First-principles data

LaCoC₂ (space group #38) by r2SCAN → absorption cross section per unit volume of a small sphere in water from 400 to 700 nm 14 μm²/μm³, absorption cross section per unit volume of a small sphere in water from 700 to 1350 nm 5.4 μm²/μm³
HfVPd6 (space group P4/mmm) by r2SCAN → magnitude of ms(V) with SOC 1.83 μ_B, net μ_spin (SOC) 1.68 μB per formula unit
AsP2 (space group C2/m) by r2SCAN+rVV10 → absorption cross section per unit volume of a small sphere in water from 400 to 700 nm 9.0 μm²/μm³, absorption cross section per unit volume of a small sphere in water from 700 to 1350 nm 6.2 μm²/μm³
AgC2S2O6F6 (space group P-1) by r2SCAN+rVV10 → S quadrupolar coupling constant CQ (absolute value) 2.50 MHz, highest ν_NQR(S) 1.42 MHz
C₁₀H₁₂Cu₂N₁₀O₂ (space group #14) by HSE06 → size of the largest magnetic moment inside any copper atomic sphere 0.71 μ_B
CsTlInCl₃ (space group #12) by r2SCAN+rVV10 → principal EFG component Vzz at the Cs site 9.70 ×10²¹ V/m², EFG asymmetry parameter η at the Cs site 0.82, Cs quadrupolar coupling constant CQ (absolute value) 0.805 MHz, highest ν_NQR(Cs) 0.160 MHz, principal EFG component Vzz at the Tl site -11.4 ×10²¹ V/m², EFG asymmetry parameter η at the Tl site 0.19
Li₂CeNiO₄ (space group #119) by HSE06 → calculated VBM–CBM gap 3.8 eV
Mn₃Nb(PO₄)₄ (space group #1) by r2SCAN+U shifted to the HSE06 gap → n (λ = 589 nm, E at 43° to a) 1.90, principal refractive index at 589 nm (axis inclined 13° to c) 2.07, RI at 589 nm (vibration direction 41° from b) 2.21
CuScOSe (space group #129) by r2SCAN → energy above the ground-state hull 61 meV atom⁻¹, cohesion energy 5.34 eV atom⁻¹, calculated density 5.73 g cm⁻³
La₄InTe₂Se (space group #10) by r2SCAN+rVV10 → C44 47.4 GPa, C55 47.7 GPa, C66 32.4 GPa, C15 -21.4 GPa, C25 23.9 GPa, C35 0.9 GPa
K4Ru2OBr10 (space group I4/mmm) by r2SCAN+rVV10 → electron effective mass for density of states calculations 15 m_e, effective density of states for electrons at T = 300 K 1.4e+21 per cm³, spacing of the two lowest CBs 0.00 eV, hole effective mass mp* 2.6 m_e, hole density-of-states effective mass 5.1 m_e, VB effective density of states at 300 K 2.9e+20 per cm³
CaTmCuSe₂S (space group #63) by r2SCAN → formation energy per atom -1.8 eV atom⁻¹
LaNi2Ga2 (space group P4/nmm) by r2SCAN → principal EFG component Vzz at the La site 1.48 ×10²¹ V/m², EFG asymmetry parameter η at the La site 0.00, La quadrupolar coupling constant CQ (absolute value) 7.37 MHz, highest ν_NQR(La) 1.58 MHz
NbW₃S₈ (space group #25) by r2SCAN+rVV10 → 4d-projected local density of states at the Fermi level per eV per niobium atom 0.86, 5d-projected local density of states at the Fermi level per eV per tungsten atom 0.30, 3p-projected local density of states at the Fermi level per eV per sulfur atom 0.081
Tl₂NiHfO₆ (space group #146) by HSE06 → calculated VBM–CBM gap 1.8 eV
Zr₆NiSn₂ (space group #189) by r2SCAN → mean imaginary part of the interband dielectric function from 800 to 2500 nm 30
Ca₂Ni₃Ge₂ (space group #51) by r2SCAN → reflectance at 450 nm 51 %, reflectance at 550 nm 50 %, reflectance at 633 nm 56 %, reflectance at 650 nm 57 %
Cu2Sb-type MnFeAs by r2SCAN → 4p orbital population per As atom (occupied states) 4.2, occupied As 4p band center relative to the Fermi level -4.76 eV
La₂Au₄Ga₃Al (space group #115) by r2SCAN → average volume per atom 21 Å³ per atom
La₂MnPt₄Ge₃ (space group #115) by r2SCAN → 5d orbital population per La atom (occupied states) 2.1, occupied La 5d band center relative to the Fermi level -2.75 eV, 4f orbital population per La atom (occupied states) 0.2, occupied La 4f band center relative to the Fermi level -2.24 eV, 3d orbital population per Mn atom (occupied states) 5.5, occupied Mn 3d band center relative to the Fermi level -3.34 eV
Mg2PdGa3 (space group Pmm2) by r2SCAN → plasma frequency 6.59 eV, rms electron group velocity at EF 9.75 ×10⁵ m/s, resistivity–mean free path product (ρλ) 11.8 ×10⁻¹⁶ Ω m², minimum plasma frequency 5.09 eV, largest principal plasma frequency 8.41 eV, ρλ along the most favorable axis 7.97 ×10⁻¹⁶ Ω m²
Ca₃Er₂UN₆ (space group #12) by r2SCAN → 5d orbital population per Er atom (occupied states) 1.6, occupied Er 5d band center relative to the valence band maximum -1.80 eV, 6d orbital population per U atom (occupied states) 2.0, occupied U 6d band center relative to the valence band maximum -2.31 eV, 5f orbital population per U atom (occupied states) 2.6, occupied U 5f band center relative to the valence band maximum -0.97 eV
YSc5Ru4 (space group P4/mmm) by r2SCAN → average volume per atom 19 Å³ per atom
ScZr₃F₁₅ (space group #167) by r2SCAN → energy above the ground-state hull 0.0 meV atom⁻¹, cohesion energy 5.90 eV atom⁻¹, calculated density 4.29 g cm⁻³
CuAu₈Si₂ (space group #71) by r2SCAN → hyperbolic spectral bandwidth Δ(ħω) 0.00 eV, mean imaginary part of the interband dielectric function from 800 to 2500 nm 45
Ti3Nb3Ge2Si (space group P-62m) by r2SCAN → principal EFG component Vzz at the Ti site -1.38 ×10²¹ V/m², EFG asymmetry parameter η at the Ti site 0.30, Ti quadrupolar coupling constant CQ (absolute value) 8.27 MHz, highest ν_NQR(Ti) 1.76 MHz, principal EFG component Vzz at the Nb site -4.34 ×10²¹ V/m², EFG asymmetry parameter η at the Nb site 0.70
ZrNi₄Cu (space group #216) by r2SCAN → principal EFG component Vzz at the Zr site 0.00 ×10²¹ V/m², principal EFG component Vzz at the Ni site -1.75 ×10²¹ V/m², EFG asymmetry parameter η at the Ni site 0.00, Ni quadrupolar coupling constant CQ (absolute value) 6.85 MHz, highest ν_NQR(Ni) 3.42 MHz, principal EFG component Vzz at the Cu site 0.00 ×10²¹ V/m²
Ca₂Pd₂Zn (space group #15) by r2SCAN → (ρλ)_max (worst transport axis) 22.8 ×10⁻¹⁶ Ω m²
Ba3Sn2Ge2 (space group Immm) by r2SCAN → formation energy per atom -0.7 eV atom⁻¹
Mg3Rh3Zn (space group Cmmm) by r2SCAN → mean atoms-in-molecules (AIM) charge on Mg 1.54 e, mean atoms-in-molecules (AIM) charge on Rh -1.58 e, mean atoms-in-molecules (AIM) charge on Zn 0.14 e
HgZnS₂ (space group #115) by r2SCAN → S quadrupolar coupling constant CQ (absolute value) 1.95 MHz, highest ν_NQR(S) 1.03 MHz
TlPaF₆ (space group #166) by r2SCAN → splitting of the top two valence bands 1.56 eV